DFT results

An O atom (neighbours Ga at 1.84 Å (which has 4 O), Zn at 1.86 Å (3 O), In at 2.17 Å (4 O); 2.33 Å from the defect) at an O vacancy (charge +1; the missing O was bonded to 1 In and 3 Zn; nearest metals In at 1.9 Å, Zn at 2.3 Å, Zn at 2.3 Å, Zn at 2.5 Å and Ga at 3.8 Å) in a-InGaZnO4 (low density, 5.24 g/cc) was studied in LAK on r²SCAN geometries (remark: a learned potential made the glass; this form is never the stable one in HSE06), where its s contribution to the local spin moment in the PAW sphere equals 0.009 electrons and its on-site p spin magnetisation within the PAW radius equals 0.053 electrons.
An O atom (neighbours Ga at 1.83 Å (which has 3 O), Zn at 1.99 Å (4 O), In at 2.12 Å (5 O); 2.9 Å from the defect) at an O vacancy holding one H (charge 0; as H on metal; the missing O was bonded to 1 In, 2 Ga and 1 Zn; nearest metals Ga at 1.7 Å, In at 1.8 Å, Ga at 2.1 Å, Zn at 2.6 Å and Zn at 3.6 Å) in amorphous indium gallium zinc oxide with an atomic ratio of In:Ga:Zn = 1:2:1 was studied in r2SCAN (remark: a learned potential made the glass; this form is never the stable one in HSE06), where its s contribution to the local spin moment in the PAW sphere equals 0.004 electrons and its on-site p spin magnetisation within the PAW radius equals 0.056 electrons.
Within HSE06 on r²SCAN geometries, an O atom (neighbours Ga at 1.86 Å (which has 4 O), Ga at 1.87 Å (3 O), Ga at 1.95 Å (5 O); 2.95 Å from the defect) at an O vacancy (charge +1; the missing O was bonded to 3 Ga; nearest metals Ga at 1.7 Å, Ga at 2.5 Å, Ga at 2.6 Å, Ga at 3.6 Å and Ga at 3.6 Å) in a-Ga2O3 (remark: a learned potential made the glass; this form is never the stable one in HSE06) is found to have a s contribution to the local spin moment in the PAW sphere of 0.009 electrons and an on-site p spin magnetisation within the PAW radius of 0.040 electrons.